Calculated properties

crystal; system; functional; remark; quadrupole coupling C_Q of ¹⁷O [MHz]
a-InGaZnO4; O atom (bonded to 1 In, 1 Ga and 2 Zn at 1.88 to 2.35 Å), defect-free quenched configuration #7; HSE06 on r²SCAN geometries; "such values missed their lab check; a learned potential made the glass"; 1.64